First-principles data

| formula | space group | case | theory | result |
|---|---|---|---|---|
| orthorhombic MnV₂O₅ (011) surface | Cmcm | on: anion | r2SCAN+U | E_ads(H) on an anion -0.64 eV |
| orthorhombic HfNiSb | Pnma | - | r2SCAN | energy cost of the most favourable interchange of two atoms of different species 2.40 eV |